At the RPBE ΔSCF on r2SCAN+rVV10 geometries level, a surface Ta atom (bonded to 3 N, and to O and C of the adsorbate; level with the adsorbate-free surface's top heavy atom; Ta-N 2.22 to 2.26 Å, Ta-adsorbate O 2.22 Å, Ta-adsorbate C 2.25 Å) beside reacted acetic acid (split into C2H3O (on Ta), O (on Ta) and H (on Ta)) on bare θ-TaN(0001), ending in Ta (surface concentration Γ = 1.12 nm⁻²) (remark: its lab check passed, but had no case like this; the surface is metastable, as it has a lower form; other products may be lower) shows a core-level Ta 4f7/2 binding-energy shift (relative to the substrate's own line) of -0.56 eV.